{"formula": "Co5Cu7", "sg": "Cmmm", "xc": "GGA-PBEsol", "N(E) within ~0.4 eV of EF [states/eV per atom]": 0.900, "spin polarization around the Fermi energy [%]": -60.86, "modulus of rigidity (Hill average) [GPa]": 79.50, "Young's modulus (Voigt–Reuss–Hill average) [GPa]": 209.8, "max. atomic spin moment ms [μB]": 1.632, "VRH Poisson's ratio": 0.320}
{"formula": "UCo4Sn", "sg": "F-43m", "xc": "HISS", "N(E) within ~0.2 eV of EF [states/eV per atom]": 0.471}